When a NiAs-type nickel(II) telluride(10-11) slab (spin-restricted) is calculated with DFT (r2SCAN), the work function Φ is 4.66 eV.
When the (10-12) surface of Ca2ScS3 in P-3m1 is calculated with DFT (r2SCAN), the work function Φ is 2.27 eV.
When the (10-17) surface of Ta2Co3Ni in R-3m is calculated with DFT (r2SCAN), the work function Φ is 4.18 eV.
When an Au1 Hg2 Ir1 Rh2 Y2(0 1 1) slab in Pmmm, #47 is calculated with r2SCAN+rVV10, the work function Φ is 4.00 eV.
We ran DFT (r2SCAN) on the (10-11) surface of AlB2-type MnB2 in P6/mmm and found that its work function Φ is 4.80 eV. In the lab, MnB2 (P6/mmm) shows a work function of 4.14 eV (thermionic constant term, thermionic emission).
We ran DFT (r2SCAN) on an Al4 Co1 Fe3(1 0 4) slab in P4/mmm, #123 and found that its work function Φ is 4.59 eV.
When an Al4 Cu1 Rh3(1 0 4) slab in P4/mmm, #123 is calculated with DFT (r2SCAN), the work function Φ is 4.86 eV.
When an Al1 Co5 Si2(0 1 0) slab in Immm, #71 is calculated with DFT (PBEsol), the work function Φ is 5.01 eV.